First-principles data

EAM (force field) predicts that orthorhombic TaW(010) surface (Cmm2) (d_slab = 4.6 Å) has a γ_surf of 2.2 J/m^2.
GGA-PBE predicts that a P substitutional on C (next to 3 Si and 1 Ta) in trigonal TaSiC2 (P3m1) (site fraction 1/18) has a lattice parameter a of 3.238 angstrom, a unit-cell edge length c of 5.609 angstrom, an average bond length at the dopant site (4 nearest neighbors) of 2.307 angstrom and a volume change per atom of 2.193 %.